With SevenNet-0 (machine-learned potential), we obtain for the neutral point defect Zr_Al in L12 zirconium trialuminide (Pm-3m) (32-site supercell, μ_Al at the Al-rich limit) a defect formation enthalpy ΔH_f of 2.67 eV.
Calculations on the neutral point defect F_i in Br5Pb2Rb (I4/mcm) (pure-element reservoirs, 32-atom supercell) with N12 (remark: doubtful: it includes the strain energy of another functional's geometry) yield a defect formation enthalpy ΔH_f of -0.93 eV.
With MS0, we obtain for a neutral Ge-on-Co antisite (6-fold site) in Zr4Co7Ge6 (Im-3m) (34-atom cell, from the pure elements) (remark: doubtful: it includes the strain energy of another functional's geometry) a defect formation enthalpy ΔH_f of 3.36 eV.
With DFT (PBEsol), we obtain for a neutral Zn vacancy (5-fold site) in Ba2MgZn3Ga4 (P-4m2) (30-atom cell, from the pure elements) a defect formation enthalpy ΔH_f of 1.21 eV.
With GAM, we obtain for the neutral point defect Va_Ti in O6Ti2V (P4_2/mnm) (pure-element reservoirs, 36-atom supercell) (remark: doubtful: it includes the strain energy of another functional's geometry) a defect formation enthalpy ΔH_f of 5.71 eV.
With DFT (LDA), we obtain for the neutral point defect Hg_i in HgSe2Tl2 (P2_1/c) (pure-element reservoirs, 30-atom supercell) (remark: doubtful: it includes the strain energy of another functional's geometry) a defect formation enthalpy ΔH_f of 0.38 eV.
With r2SCAN+SOC, we obtain for the neutral point defect Va_Pt (site 2 of 5) in AgMg3Pt12 (P4/mmm) (pure-element reservoirs, 32-atom supercell) (remark: doubtful: it includes the strain energy of another functional's geometry) a defect formation enthalpy ΔH_f of 1.20 eV.
With r2SCAN+D4, we obtain for a neutral Ag vacancy (next to 7 Ag and 5 Al) in Ag4Al3 (Immm) (35-atom cell, Ag-rich) (remark: doubtful: it includes the strain energy of another functional's geometry) a defect formation enthalpy ΔH_f of 0.85 eV.
With hybrid DFT (HSE06), we obtain for the neutral point defect Va_Sb in Mg4SbSn (P4/mmm) (pure-element reservoirs, 48-atom supercell) (remark: doubtful: it includes the strain energy of another functional's geometry) a defect formation enthalpy ΔH_f of 1.07 eV.
With PET-OMat-S (machine-learned potential), we obtain for the neutral point defect Va_Hf in AgHfZn (I4mm) (pure-element reservoirs, 27-atom supercell) a defect formation enthalpy ΔH_f of 1.49 eV.
Calculations on the neutral point defect Va_W in Mo3TaW2 (P4/mmm) (pure-element reservoirs, 24-atom supercell) with DFT (r2SCAN) (remark: doubtful) yield a defect formation enthalpy ΔH_f of 4.16 eV.
Calculations on the neutral point defect Pt_Ag (site 2 of 7) in Ag14PdPt (Amm2) (pure-element reservoirs, 32-atom supercell) with DFT (r2SCAN) yield a defect formation enthalpy ΔH_f of -0.18 eV.
Calculations on a neutral Te vacancy in Ga4TeSe3 (Pmn21) (32-atom cell, from the pure elements) with r2SCAN+D3(BJ) yield a defect formation enthalpy ΔH_f of 2.53 eV.
With r2SCAN+rVV10, we obtain for the neutral point defect Va_Ta (next to 12 Fe and 4 Ta) in Fe8MgTa3 (P3m1) (pure-element reservoirs, 36-atom supercell) (remark: doubtful: it includes the strain energy of another functional's geometry) a defect formation enthalpy ΔH_f of 3.69 eV.
With rVV10, we obtain for the neutral point defect Va_S (site 3 of 7) in Mo3S7SeTi (Pm) (pure-element reservoirs, 24-atom supercell) a defect formation enthalpy ΔH_f of 2.37 eV.
With DFT (PBEsol), we obtain for the neutral point defect As_Ni in As2Ni4Sb2Zr3 (Fmm2) (pure-element reservoirs, 33-atom supercell) (remark: doubtful: it relaxed to a cell whose proportions differ from the given one's by over 8%) a defect formation enthalpy ΔH_f of 1.50 eV.